Within DFT-PBEsol, Ca2CoRhH6 (#225) is found to have a mass density of 4.67 g/cm³ and a N(E_F) of 0.22 per eV per atom. mercury(II) bromide (#60) was studied in r2SCAN+rVV10, where its mass density equals 6.22 g/cm³, its energy above the lowest-energy combination of other phases equals 26 meV atom⁻¹ and its E_coh per atom equals 1.75 eV per atom. In experiments on HgBr2 (Cmc21), the density is 6.05 g/cm³ (298 K) and the cohesive energy is 1.57 eV per atom (heats of formation). Li4TiCuP3 (#44) was studied in r2SCAN+rVV10, where its mass density equals 2.73 g/cm³, its energy above the lowest-energy combination of other phases equals 39 meV atom⁻¹ and its E_coh per atom equals 3.69 eV per atom. KLi2Ni2N2 (#65) was studied in r2SCAN+rVV10, where its mass density equals 3.33 g/cm³, its energy above the lowest-energy combination of other phases equals -16 meV atom⁻¹, its E_coh per atom equals 3.70 eV per atom and its N(E_F) equals 0.29 per eV per atom. Within DFT-r2SCAN, PtGaAl (#131) is found to have a mass density of 9.37 g/cm³, an energy above the lowest-energy combination of other phases of 9 meV atom⁻¹, an E_coh per atom of 4.84 eV per atom and a N(E_F) of 0.37 per eV per atom. Within r2SCAN+rVV10, TiTcRuSb (#216) is found to have a mass density of 10.01 g/cm³, an E_coh per atom of 5.80 eV per atom and a N(E_F) of 0.012 per eV per atom. TlSnSbS3 (Cc) was studied in DFT-r2SCAN, where its mass density equals 5.36 g/cm³, its energy above the lowest-energy combination of other phases equals 21 meV atom⁻¹ and its E_coh per atom equals 3.21 eV per atom. TaFeAs (#216) was studied in DFT-r2SCAN, where its mass density equals 11.43 g/cm³, its energy above the lowest-energy combination of other phases equals 53 meV atom⁻¹ and its E_coh per atom equals 5.53 eV per atom. Within DFT-r2SCAN, boron subarsenide (#166) is found to have a mass density of 3.59 g/cm³, an energy above the lowest-energy combination of other phases of -180 meV atom⁻¹ and an E_coh per atom of 5.93 eV per atom. Experimentally, it has a density of 3.58 g/cm³ (rhombohedral). Li4O(SO4) (#216) was studied in r2SCAN+rVV10, where its mass density equals 1.99 g/cm³, its energy above the lowest-energy combination of other phases equals 81 meV atom⁻¹ and its E_coh per atom equals 4.35 eV per atom. CaCu2Te2 (P-3m1) was studied in r2SCAN+rVV10, where its mass density equals 5.99 g/cm³, its energy above the lowest-energy combination of other phases equals 88 meV atom⁻¹ and its E_coh per atom equals 3.82 eV per atom. Within DFT-r2SCAN, Li2PdAg2 (#166) is found to have a mass density of 7.23 g/cm³, an energy above the lowest-energy combination of other phases of 36 meV atom⁻¹, an E_coh per atom of 2.81 eV per atom and a N(E_F) of 0.28 per eV per atom.